{"formula": "polar o-phase (Pca21) ZrO₂ (010) film with 6 layers of metal ions and vacuum on both sides", "case": "top and bottom surfaces each with 2 NH replacing oxygen per 27 Å² cell, polar direction c", "xc": "HSE06 on r²SCAN+rVV10 geometries", "remark": "not checked against measurements; the bare film is only metastable; sensitive to the arrangement of H", "change in ionisation energy from the bare film (from the bulk band edge, mean of both faces) [eV]": -1.53}
{"formula": "a free-standing (100) film of 6 cation layers cut from polar orthorhombic (Pca21) HfO2", "case": "polar axis c, with 1 × (O replaced by NH) on each face per 25 Å² cell", "xc": "HSE06 on r²SCAN+rVV10 geometries", "remark": "not checked against measurements; the bare film is only metastable; sensitive to the arrangement of H", "change in ionisation energy from the bare film (from the bulk band edge, mean of both faces) [eV]": -1.12}